- AlNiSrGe$_{2}$ in No. 107: DFT-PBEsol ρλ figure of merit for basal-plane transport 18.66 10⁻¹⁶ Ω m², ρλ along the c-axis 15.29 10⁻¹⁶ Ω m², Poisson's ratio (Hill) 0.264, v$_{L}$ (polycrystal) 4.984 km/s, shear sound speed (polycrystalline) 2.822 km/s, elastic Debye temperature θ$_{D}$ 352.0 K
- face-centered cubic iridium, (111) plane strained biaxially by +1.6%, remaining dimensions unchanged: DFT (LDA) ρλ figure of merit for basal-plane transport 3.735 10⁻¹⁶ Ω m², ρλ along the c-axis 3.840 10⁻¹⁶ Ω m², elastic strain energy 20.60 meV/atom, mean in-plane stress (negative in compression) 13.70 GPa